Within PW91, SnW3O8 (space group R-3) (remark: doubtful: it includes the strain energy of another functional's geometry) is found to have an E_f of -1.75 eV/atom. Within r²SCAN, vacancy-ordered double perovskite Cs₂PtI₆ (remark: doubtful) is found to have an ε(0) of 7.2. Within rev-vdW-DF2, InAlPSb (space group P3m1) (-1% biaxial strain in the (11-20) plane) is found to have a V/N of 27.6 Å^3/atom. rhombohedral Sc₄In₃N₇ (space group R3̄m) (R3̄m ordering, 29% unlike pairs) was studied in PBEsol, where its calculated minimum direct energy gap equals 1.581 eV. Within PBEsol+U, EuOs4Sb12 (space group Im-3) is found to have a mean density of states in a window of roughly ±0.4 eV centred on EF of 0.523 states/eV per atom, a spin polarization ratio near the Fermi energy of 3.90 % and a maximum local spin moment of 6.749 μ_B. monoclinic Pt₂Ir₂GeSi₃ (space group Pm) was studied in PBE, where its E_f equals -0.66 eV/atom. orthorhombic Ti₂SiGeO₈ (space group Immm) (biaxial ε∥ = +1.5%, (001) plane) was studied in HSE06, where its calculated minimum direct energy gap equals 2.754 eV. hexagonal Zr₄AlN₃ (space group P6₃/mmc) (under an applied pressure of 10 GPa) was studied in PBEsol, where its V/N equals 13.3 Å^3/atom. Within HSE06@PBE, a freestanding sheet of ordered Ge₀.₂₅Sn₀.₇₅O is found to have a calculated band gap of 3.29 eV. hexagonal ordered Si₀.₅Ge₀.₅ (space group P6̄m2) (+2% strain along the [112̄0] axis, no transverse cell relaxation) was studied in PBEsol (remark: doubtful: the gap is so narrow that the bands may be crossed or inverted), where its calculated minimum direct energy gap equals 0.245 eV. Within PET-OMat-S (machine-learned potential), Hg5Zn3S7Se (space group P3m1) is found to have a wavenumber of the lowest-lying optical phonon at the Brillouin zone centre (negative if imaginary) of 17.30 cm⁻¹. Within PBE, LiICl2 (space group R-3m) (remark: without LO-TO splitting) is found to have a top zone-centre optical mode of 433 cm⁻¹.